Computed values

| formula | space group | case | method | calculated band-gap energy [eV] | measured |
|---|---|---|---|---|---|
| Mg$_{3}$Cd$_{2}$ZnTe$_{6}$ | P-4m2 | - | HSE06 | 2.33 | - |
| wurtzite-stannite Cu$_{2}$CdGeS$_{4}$ | Pmn2$_{1}$ | (010) in-plane biaxial strain of -0.5% | CAM-B3LYP | 4.60 | unstrained Cu2CdGeS4 (wurtz-stannite, Pmn21): band gap = 2.0 eV (300 K, average or recommended value) |